Sc3Pd2Pt (space group P-3m1) by DFT-r2SCAN => colour CIELAB (L*) 73, colour CIELAB (a*) 4, colour CIELAB (b*) 31, colour CIELAB (C*) 31
YZrPd6 (space group P4/mmm) by DFT-r2SCAN => colour CIELAB (L*) 82, colour CIELAB (a*) -2, colour CIELAB (b*) -1, colour CIELAB (C*) 3